{"compound": "tetragonal Y3ZnN", "space_group": "P4/mmm", "method": "SevenNet-0 (machine-learned potential)", "G_VRH [GPa]": 21.40, "Hill Young's modulus EH [GPa]": 57.56, "elastic stiffness constant C11 [GPa]": 85.04, "elastic stiffness constant C12 [GPa]": 43.59, "elastic stiffness constant C13 [GPa]": 50.08, "elastic stiffness constant C33 [GPa]": 105.0}
{"compound": "orthorhombic NbRh2Co", "space_group": "Ama2", "method": "PET-OMat-S (machine-learned potential)", "G_VRH [GPa]": 102.0, "Hill Young's modulus EH [GPa]": 264.9, "Hill-averaged Poisson ratio": 0.298, "aggregate compressional wave velocity VP [km s⁻¹]": 5.792, "polycrystalline shear wave velocity [km s⁻¹]": 3.106, "θD^el [K]": 428.0}
{"compound": "trigonal La2S2Te", "space_group": "P-3m1", "method": "PBEsol", "G_VRH [GPa]": 24.70, "Hill Young's modulus EH [GPa]": 64.99, "elastic stiffness constant C11 [GPa]": 90.46, "elastic stiffness constant C12 [GPa]": 53.33, "elastic stiffness constant C13 [GPa]": 42.18}
{"compound": "rhombohedral Cd5Zn2Se3Te4", "space_group": "R3m", "method": "Stillinger-Weber (force field)", "G_VRH [GPa]": 24.01, "Hill Young's modulus EH [GPa]": 62.05, "elastic stiffness constant C11 [GPa]": 83.47, "elastic stiffness constant C12 [GPa]": 33.47, "elastic stiffness constant C13 [GPa]": 31.40, "elastic stiffness constant C33 [GPa]": 88.49}
{"compound": "cubic K2GeF6", "space_group": "Fm-3m", "method": "PBEsol", "G_VRH [GPa]": 9.04, "Hill Young's modulus EH [GPa]": 23.60, "Hill-averaged Poisson ratio": 0.306, "aggregate compressional wave velocity VP [km s⁻¹]": 3.179, "polycrystalline shear wave velocity [km s⁻¹]": 1.682}
{"compound": "orthorhombic Ba2CoAgN2", "space_group": "Pmmm", "method": "MACE-MPA-0 (machine-learned potential)", "G_VRH [GPa]": 22.48, "Hill Young's modulus EH [GPa]": 59.34, "highest Γ-point phonon frequency of the simulation cell [cm-1]": 674.1, "Hill-averaged Poisson ratio": 0.320, "aggregate compressional wave velocity VP [km s⁻¹]": 3.693, "polycrystalline shear wave velocity [km s⁻¹]": 1.902}
{"compound": "orthorhombic CaAuO2", "space_group": "Cmmm", "method": "SevenNet-0 (machine-learned potential)", "G_VRH [GPa]": 31.70, "Hill Young's modulus EH [GPa]": 85.69, "Hill-averaged Poisson ratio": 0.352, "aggregate compressional wave velocity VP [km s⁻¹]": 4.243, "polycrystalline shear wave velocity [km s⁻¹]": 2.029, "θD^el [K]": 278.6}
{"compound": "rhombohedral ordered Sc0.2In0.4Al0.4N", "space_group": "R3m", "method": "PET-OMat-S (machine-learned potential)", "G_VRH [GPa]": 61.97, "Hill Young's modulus EH [GPa]": 162.5, "elastic stiffness constant C11 [GPa]": 239.5, "elastic stiffness constant C12 [GPa]": 94.78, "elastic stiffness constant C13 [GPa]": 80.58, "elastic stiffness constant C33 [GPa]": 306.6}
{"compound": "L10 NiPd", "method": "PET-OMat-S (machine-learned potential)", "G_VRH [GPa]": 65.74, "Hill Young's modulus EH [GPa]": 175.3, "elastic stiffness constant C11 [GPa]": 267.1, "elastic stiffness constant C12 [GPa]": 106.7, "elastic stiffness constant C13 [GPa]": 154.4, "elastic stiffness constant C33 [GPa]": 211.2}
{"compound": "GaAl4P4As", "space_group": "R3m", "method": "PET-OMAD-S (machine-learned potential)", "G_VRH [GPa]": 41.34, "Hill Young's modulus EH [GPa]": 105.5, "elastic stiffness constant C11 [GPa]": 142.7, "elastic stiffness constant C12 [GPa]": 51.53, "elastic stiffness constant C13 [GPa]": 42.02, "elastic stiffness constant C33 [GPa]": 151.2}
{"compound": "TiCu5", "space_group": "F-43m", "method": "EAM (force field)", "G_VRH [GPa]": 47.97, "Hill Young's modulus EH [GPa]": 125.1, "elastic stiffness constant C11 [GPa]": 155.2, "elastic stiffness constant C12 [GPa]": 82.17, "elastic stiffness constant C44 [GPa]": 57.59, "Hill-averaged Poisson ratio": 0.304}
{"compound": "Mn5Ge3", "space_group": "I4/mcm", "method": "SevenNet-l3i5 (machine-learned potential)", "G_VRH [GPa]": 38.87, "Hill Young's modulus EH [GPa]": 95.36, "elastic stiffness constant C11 [GPa]": 150.1, "elastic stiffness constant C12 [GPa]": 57.79, "elastic stiffness constant C13 [GPa]": 3.39, "elastic stiffness constant C33 [GPa]": 113.5}
{"compound": "trigonal B6P3BiSb2", "space_group": "P3m1", "method": "MACE-MPA-0 (machine-learned potential)", "G_VRH [GPa]": 57.82, "Hill Young's modulus EH [GPa]": 152.7, "elastic stiffness constant C11 [GPa]": 209.2, "elastic stiffness constant C12 [GPa]": 96.71, "elastic stiffness constant C13 [GPa]": 100.7, "elastic stiffness constant C33 [GPa]": 268.2}
{"compound": "cubic TiTa2Mo", "space_group": "Pm-3m", "method": "EAM (force field)", "G_VRH [GPa]": 65.94, "Hill Young's modulus EH [GPa]": 175.8, "highest Γ-point phonon frequency of the simulation cell [cm-1]": 255.6, "ΔE relative to the Fm-3m configuration [meV/atom]": -1.244, "Hill-averaged Poisson ratio": 0.333, "aggregate compressional wave velocity VP [km s⁻¹]": 4.655}
{"compound": "tetragonal Mn2HgS2Te", "space_group": "I-4m2", "method": "PET-OMat-S (machine-learned potential)", "remark": "not the ground state", "G_VRH [GPa]": 11.58, "Hill Young's modulus EH [GPa]": 31.97, "elastic stiffness constant C11 [GPa]": 63.35, "elastic stiffness constant C12 [GPa]": 29.00, "elastic stiffness constant C13 [GPa]": 40.95, "elastic stiffness constant C33 [GPa]": 53.44}
{"compound": "rhombohedral MnCo3", "space_group": "R-3m", "method": "MACE-MPA-0 (machine-learned potential)", "G_VRH [GPa]": 74.83, "Hill Young's modulus EH [GPa]": 187.0, "elastic stiffness constant C11 [GPa]": 234.8, "elastic stiffness constant C12 [GPa]": 93.91, "elastic stiffness constant C13 [GPa]": 43.11, "elastic stiffness constant C33 [GPa]": 290.1}